First-principles data

r2SCAN run on ZnO [P63mc], interstitial Li at the I2 stacking fault on (0001), charge +1 (remark: not checked against measurements) finished: minimum segregation energy over sites in the planar fault, for the side of the polar fault on which the defect has the lower energy, negative if bound to the fault = -0.232 eV
r2SCAN run on GaN [P6₃mc, No. 186], N monovacancy at an IDB*-type inversion domain boundary on the (101̄0) plane, defect charge of +1 (remark: not checked against measurements) finished: segregation energy at the site closest to the fault plane (negative = bound) = -0.254 eV
PBEsol on r2SCAN geometries run on Cu [Fm3̄m, No. 225], substitutional Cr on the Cu site at the maximum of the generalized stacking fault energy (GSFE) curve for 1/6[112̄] slip on the (111) plane (remark: not checked against measurements) finished: segregation energy at the site closest to the fault plane (negative = bound) = -0.016 eV
r2SCAN run on Au [Fm3̄m, No. 225], substitutional Te on the Au site at the maximum of the generalized stacking fault energy (GSFE) curve for 1/6[112̄] slip on the (111) plane (remark: not checked against measurements) finished: segregation energy at the site closest to the fault plane (negative = bound) = -0.163 eV, Δγ per 1% of sites (dilute random solution estimate) = -4.6 mJ/m²
BEEF-vdW on rescaled rev-vdW-DF2 geometries run on single Ni-for-Co substitution 3.0 Å under the mixed Co–Si termination of CoSi(100) (remark: the same calculation in rev-vdW-DF2 missed its lab check on pure metals) finished: energy change on moving the impurity to this site from an equivalent site 4.3 Å below the surface = -0.02 eV
RPBE on rescaled r2SCAN geometries (VASP) run on Al [Fm3̄m, No. 225], In substituting for Al at an intrinsic stacking fault (ISF) on (111) (remark: not checked against measurements) finished: segregation energy at the site closest to the fault plane (negative = bound) = -0.058 eV
HSE06 on r2SCAN geometries (VASP) run on SiC [P6₃mc, No. 186], Tl_Si substitutional defect at a (0001) double Shockley SF (DSSF) with (6,2) stacking, 4H polytype, Zhdanov notation read towards the Si face, charge state -1 (remark: not checked against measurements; uncertain by about 0.01 eV from the potential step across the fault) finished: segregation energy (on the site nearest the fault plane, negative if bound, from the bulk's hexagonal site, from the side of the polar fault on which the guest's energy is lower) = 0.208 eV, segregation energy (on the lowest site near the fault, negative if bound, from the bulk's hexagonal site, from the side of the polar fault on which the guest's energy is lower) = 0.069 eV
HSE06 on r2SCAN geometries (VASP) run on Si [Fd3̄m, No. 227], interstitial nickel at an intrinsic stacking fault on the (111) plane, defect charge of 0 (remark: not checked against measurements) finished: E_seg at the most favorable fault site, negative for attraction to the fault = -0.257 eV